With PBEsol, we obtain for Fe6Nb7 (space group No. 166) a transverse speed of sound in a polycrystal of 2.869 km/s and an elastic Debye temperature of 397.0 K. Calculations on Zn2Cd2Se3Te (11-20) (space group No. 160) (4.2 Å thin film) with HSE06 yield an ionization energy of 6.23 eV. With HSE06, we obtain for ZrFe2SrO6 (space group No. 31) (remark: not the ground state) a largest spin moment on one atom of 4.102 μB. Calculations on NiPt2AgCu4 (space group Pmm2) with PBEsol yield a volume of 12.9 Å³/atom. With HSE06, we obtain for Co2NiCu (space group P3m1) a net moment of 1.08 μB/atom. With r2SCAN, we obtain for TlLi2Cl3 (010) (space group No. 71) (10.2 Å thin film) a surface energy of 0.15 J/m2. Calculations on selenium-site iodine (I_Se) in a sheet of VSe2 (1 in every 24 substituted) with LDA (remark: doubtful) yield a work function of 5.51 eV. With PBEsol, we obtain for oxygen-site nitrogen (N_O) (next to 2 Cd and 2 Zn) in ordered Cd0.2Zn0.8O (space group No. 44) (1 in every 15 substituted) a calculated gap between filled and empty levels of 0.000 eV. Calculations on CuFe2Zr3 (space group No. 123) with r2SCAN+rVV10 yield a volume of 16.1 Å³/atom. With r2SCAN+SOC, we obtain for a neutral vacancy on the tin sublattice (V_Sn) in SnCuTi2 (space group No. 123) (32-atom supercell, referenced to the pure elements) a defect formation energy of 3.44 eV. With r2SCAN, we obtain for NbAs2 (100) (space group No. 12) (12.2 Å thin film) a surface energy of 1.55 J/m2. Calculations on Zr5Te4 (101) (space group No. 87) (14.3 Å thin film) with r2SCAN+SOC yield a work function of 3.44 eV. Calculations on the (010) surface of Ca2YAu2AgIn3 (space group Amm2) (6.8 Å film) with HSE06 yield a density of states within about 0.2 eV of the Fermi level of 0.602 states/eV per atom. Calculations on Rh2SmB2C (100) (space group No. 139) (3.8 Å thin film) with r2SCAN (remark: doubtful: the cell isn't fully relaxed) yield a surface energy of 1.88 J/m2. Calculations on WZrGe (space group No. 62) with HSE03 yield a density of states within about 0.4 eV of the Fermi level of 0.343 states/eV per atom. With r2SCAN, we obtain for BiSn5Mg6 (space group No. 12) a lattice constant a of 9.644 Å, a lattice constant b of 14.62 Å and a lattice constant c of 4.652 Å. With r2SCAN+D4, we obtain for sulfur-site antimony (Sb_S) (site 2 of 3) in ordered CdS0.5Te0.5 (space group No. 156) (1 in every 9 substituted) (remark: doubtful: it includes the strain energy of another functional's geometry) a substitution energy of 2.27 eV. Calculations on RuMo2NbN4 (space group No. 156) with SG4 yield a density of states within about 0.4 eV of the Fermi level of 0.529 states/eV per atom. Calculations on VCaRbI5Cl (space group No. 1) with r2SCAN yield a volume of 41.9 Å³/atom. With PBEsol, we obtain for nitrogen-site oxygen (O_N) in InHf2N (space group No. 166) (1 in every 7 substituted) a substitution energy of -0.59 eV. Calculations on ordered FeSi0.875Ge0.125 (space group No. 146) with r2SCAN (remark: doubtful) yield a mean electron mass of 3.36 m_e. Calculations on the (110) surface of Nb2VMo (space group Fm-3m) (11.2 Å film) with LDA yield a calculated band gap of 0.00 eV. With r2SCAN, we obtain for neutral tin on the silicon site (Sn_Si) (site 5 of 12) in ordered Sn0.1875Ge0.0625Si0.75 (space group No. 8) (32-atom supercell, referenced to the pure elements) a defect formation energy of 0.71 eV. Calculations on a neutral Ba vacancy in Ba2AuAg3Sn4 (space group P-4m2) (30-atom cell, from the pure elements) with r2SCAN+SOC (remark: doubtful: it includes the strain energy of another functional's geometry) yield a defect formation energy of 3.86 eV.